Simulation summary

Formula & Space group & System & Method & Remark & Result \\
\hline
polar orthorhombic HfO$_{2}$ & Pca2$_{1}$ & (F$_{\mathrm{O}}$–Zr$_{\mathrm{Hf}}$) defect complex, charge 0, spin 1/2, on the O site with 3 Hf at a mean 2.10 Å, about C1 symmetry, nucleus: Hf with 7 O at 2.06 to 2.25 Å, 3.22 Å from the atom with the most spin & DD-PBE0 on HSE06 geometries & the electron may be partly the host's own & net spin on the atom (in its Voronoi cell) 0.095 electrons \\
gaseous BMe2(NEtMe) & - & name: (ethylmethylamino)dimethylborane & binary-encounter-Bethe (BEB) theory on G0W0 levels//ωB97X-D3(BJ) & not checked against measurements & electron-impact ionization rate coefficient (Maxwellian electrons, kT = 2 eV) 3.9e-16 m³/s; electron-impact ionization rate coefficient (Maxwellian electrons, kT = 3 eV) 3.4e-15 m³/s; electron-impact ionization rate coefficient (Maxwellian electrons, kT = 5 eV) 2.4e-14 m³/s; electron-impact ionization rate coefficient (Maxwellian electrons, kT = 10 eV) 1.3e-13 m³/s \\